compound & symmetry & system & method & average outward breathing displacement of the defect's nearest neighbours [angstrom] & largest displacement magnitude among host-lattice atoms [angstrom] \\
\hline
FeCoNi6 & P4/mmm & neutral Ni vacancy (next to 4 Co and 8 Ni), 32-atom cell & GGA-PBEsol & -0.028 & 0.040 \\
In3GaP4 & Cm & neutral Ga-on-P antisite (site 2 of 4), 32-atom cell & GGA-PBE & 0.070 & 0.122 \\